1. In₆Ir₄Sr (I4̄2m), (001) face, film thickness 10.0 Å: r²SCAN surface energy γ 1.4 J m⁻²
2. HgP₂ (Pna2₁), (100) face, film thickness 14.7 Å: HSE06 surface energy γ 0.3 J m⁻²
3. MoNiSi (Pnma), (100) face, film thickness 11.9 Å: PET-OMat-S (machine-learned potential) surface energy γ 2.9 J m⁻²
4. NiRu₄ (Immm), (110) face, film thickness 8.6 Å: MACE-MPA-0 (machine-learned potential) surface energy γ 2.2 J m⁻²
5. BaPdZn₂ (Cmcm), (001) face, film thickness 3.8 Å: HSE06 (remark: doubtful: it includes the strain energy of another functional's geometry) surface energy γ 0.6 J m⁻²
6. Tl2ZrF6 (P-3m1), (10-10) surface, 15.8 Å film: GGA-PBEsol surface energy γ 0.1 J m⁻²
7. Ga₂HfTi₂ (P4/mbm), (100) face, film thickness 3.6 Å: HISS (remark: doubtful: it includes the strain energy of another functional's geometry) surface energy γ 2.3 J m⁻²
8. AuInSc (P6̄2m), (101̄0) face, film thickness 11.0 Å: PET-OMat-S (machine-learned potential) surface energy γ 1.1 J m⁻²
9. AuPdSb₂Sn₆ (C2), (100) face, film thickness 17.4 Å: GGA-PBEsol (remark: doubtful: the cells may differ in a second way, such as a distortion that only some of them made, so their differences needn't come from the stated change) surface energy γ 0.5 J m⁻²
10. Mg6In2Ga (P-62m), (10-10) surface, 6.9 Å film: r2SCAN+SOC (remark: doubtful: it includes the strain energy of another functional's geometry) surface energy γ 0.7 J m⁻²
11. Cu₂In₅Sr (C2/m), (001) face, film thickness 8.1 Å: MACE-MPA-0 (machine-learned potential) surface energy γ 0.5 J m⁻²
12. Cd2Hg2ZnTe5 (I-4m2), (100) surface, 4.5 Å film: r2SCAN+D3(BJ)-ATM (remark: doubtful: it includes the strain energy of another functional's geometry) surface energy γ 0.3 J m⁻²